Q: What does r²SCAN give for a Zn atom (bonded to 4 O; 3.28 Å from the defect) at an O vacancy (charge 0; the missing O was bonded to 2 In and 1 Ga; nearest metals In at 1.5 Å, In at 2.0 Å, Ga at 2.9 Å, Ga at 3.2 Å and In at 3.2 Å) in low-density amorphous InGaZnO4 (5.53 g/cm³) (remark: such values missed their lab check; a learned potential made the glass; the sign means little, as η is near 1)?
A: The zinc-67 quadrupolar coupling C_Q is -45.8 MHz and the asymmetry η_Q of the quadrupole coupling tensor is 1.